Computed values

Crystal, Symmetry, Method, Shear modulus (Hill average) [GPa], Young's modulus (Hill average) [GPa], Elastic constant C11 [GPa], Elastic constant C12 [GPa], Elastic constant C13 [GPa], Elastic constant C33 [GPa]
Al3As3InP, "P3m1, no. 156", PET-MAD-S 1.6 (machine-learned potential), 36.37, 92.55, 120.4, 47.94, 32.35, 144.1